W2Mo2Se3Te5 [Pm], Sb substituting for Te (site 3 of 5), 20% Sb by r2SCAN+D3(BJ) => lattice constant a 6.166 Å, b-axis lattice constant 3.388 Å, c-axis length 13.55 Å, mean dopant–neighbour distance over the 3 closest atoms 2.742 Å, relative change in mean atomic volume -1.760 %
WSSe [C2/m] by PBE+D3(BJ) => lattice constant a 25.59 Å, b-axis lattice constant 3.217 Å, c-axis length 5.565 Å, density ρ 8.734 g/cm3, nearest-neighbor distance averaged over all atoms 2.448 Å, interaxial angle β in the conventional cell 101.8 deg
CoTe2 [P-3m1] by rev-vdW-DF2 => lattice constant a 3.761 Å, c-axis length 5.483 Å, density ρ 7.768 g/cm3, nearest-neighbor distance averaged over all atoms 2.546 Å, mean layer spacing 5.483 Å; vs experiment: a = 3.79 Å (CdI2 type, high-temperature phase); CoTe2 (marcasite, Pnnm): density 8 g/cm³ (from X-ray cell)
ScGaAs2 [P3m1] by GGA-PBEsol => lattice constant a 4.109 Å, c-axis length 6.935 Å, density ρ 4.331 g/cm3, nearest-neighbor distance averaged over all atoms 2.499 Å, average nearest-neighbor distance around Sc (CN = 4) 2.597 Å